ordered Mg$_{0.5}$Cd$_{0.5}$O [#123] by MACE-MPA-0 (machine-learned potential) → excess enthalpy over a mechanical mixture of Fm-3m MgO and Fm-3m CdO 135.3 meV atom⁻¹
Mg3CdO4 [Pm-3m] by PBE+D3(BJ) (remark: doubtful: it includes the strain energy of another functional's geometry) → excess enthalpy over a mechanical mixture of Fm-3m MgO and Fm-3m CdO 132.3 meV atom⁻¹
ordered Mg$_{0.25}$Cd$_{0.75}$O [#221] by GGA-PBE (remark: doubtful: it includes the strain energy of another functional's geometry) → excess enthalpy over a mechanical mixture of Fm-3m MgO and Fm-3m CdO 90.06 meV atom⁻¹